DFT results

[r2SCANh] Pb5Hf4ZrO15 [R3c]: ρ = 9.66 g/cm3, energy above the convex hull of competing phases = 28 meV per atom
[DFT-r2SCAN] NaMnTe2 [P-3m1]: ρ = 5.10 g/cm3, cohesive energy = 2.93 eV atom⁻¹, DOS at the Fermi level = 0.544 per eV per atom [measured: NaMnTe2 (P3m1): density 4.068 g/cm³ (single crystal, X-ray density, single-crystal X-ray diffraction)]
[DFT-r2SCAN] GdTiTaO6 [P21/c]: ρ = 7.46 g/cm3, energy above the convex hull of competing phases = -11 meV per atom, cohesive energy = 7.21 eV atom⁻¹
[DFT-r2SCAN] B8SbAs5P2 [Pm]: ρ = 4.91 g/cm3, energy above the convex hull of competing phases = 110 meV per atom, cohesive energy = 4.68 eV atom⁻¹
[DFT-r2SCAN] Ni8GeSi7 [P-1]: ρ = 6.35 g/cm3, energy above the convex hull of competing phases = 12 meV per atom, cohesive energy = 5.06 eV atom⁻¹, DOS at the Fermi level = 0.26 per eV per atom
[r2SCAN+rVV10] CsHf4ON5 [R-3m]: ρ = 8.62 g/cm3, energy above the convex hull of competing phases = 7 meV per atom, cohesive energy = 6.96 eV atom⁻¹
[DFT-r2SCAN] YFe5Sn [P4/nmm]: ρ = 7.10 g/cm3, energy above the convex hull of competing phases = 112 meV per atom, cohesive energy = 4.52 eV atom⁻¹, DOS at the Fermi level = 0.79 per eV per atom
[DFT-r2SCAN] Ca12HgO13 [I4/m]: ρ = 4.11 g/cm3, energy above the convex hull of competing phases = 20 meV per atom, cohesive energy = 5.40 eV atom⁻¹
[DFT-r2SCAN] Tl2InTi15O12Te6 [Amm2]: ρ = 5.90 g/cm3, energy above the convex hull of competing phases = 49 meV per atom, cohesive energy = 5.51 eV atom⁻¹, DOS at the Fermi level = 0.50 per eV per atom
[DFT-r2SCAN] WTcIr2 [Cmcm]: ρ = 19.14 g/cm3, energy above the convex hull of competing phases = -50 meV per atom, cohesive energy = 7.50 eV atom⁻¹, DOS at the Fermi level = 0.49 per eV per atom
[r2SCAN+rVV10] CuSn2Sb3 [Cc]: ρ = 5.90 g/cm3, energy above the convex hull of competing phases = 39 meV per atom, cohesive energy = 3.21 eV atom⁻¹, DOS at the Fermi level = 0.05 per eV per atom
[r2SCAN+U] Ni6SiO8 [Fm-3m]: ρ = 5.94 g/cm3